DFT results

* zinc-blende GaSb (F-43m), complex formed by interstitial H and interstitial H (H_i–H_i), most stable geometry for each charge state: DFT-r2SCAN (remark: not checked against measurements) algebraically smallest eigenvalue of P_ij, the elastic dipole tensor, in the 0 charge state (positive if the crystal expands) 2.3 eV, intermediate eigenvalue of the elastic dipole tensor in charge state 0 (positive for lattice expansion) 2.4 eV, largest principal value of the elastic dipole tensor in charge state 0 (positive for lattice expansion) 2.4 eV
* hcp Ti, Sc substitutional (Sc_Ti): RPBE (remark: the same calculation in PBEsol missed its lab check) algebraically smallest eigenvalue of P_ij, the elastic dipole tensor (positive if the crystal expands) 3.2 eV, middle principal value of the elastic dipole tensor P_ij (positive = expands the crystal) 4.1 eV, P_1 (elastic dipole principal values ordered P_1 ≥ P_2 ≥ P_3, positive for dilatation of the crystal) 4.1 eV